formula  space group  system  method  mean NN distance [Å]  film thickness measured between the outermost atomic centers [Å]  min. internuclear distance [Å]
AgInSn intermetallic  P3m1, #156  (11-20)-oriented surface, film thickness 5.1 Å  PBE  2.930  3.686  2.782